Simulation summary

MoSSe in #156; PBE+D3(BJ); energy difference ΔE with respect to the P6̄m2 arrangement having 35% dissimilar-atom pairs -2.168 meV/atom
NbSeTe in #187, P6̄m2-ordered, unlike-pair fraction 30%; LDA (remark: doubtful: it includes the strain energy of another functional's geometry); energy difference ΔE with respect to the P6̄m2 arrangement having 35% dissimilar-atom pairs 1.695 meV/atom